Computed values

a-HfO<sub>2</sub> (6.7 F/nm²), C atom (bonded to 3 H and C) of intact adsorbed EtOH, adsorbed at an areal density of 0.84/nm²
functional: PBEsol ΔSCF on r2SCAN+rVV10 geometries
remark: its lab check passed, but had no case like this; one small patch, and a learned potential made the glass; the surface is metastable, as it has a lower form; a bond of the surface opens
C 1s binding energy (referenced to the vacuum level of the adsorbate-free surface, calibrated to one measured line): 290.81 eV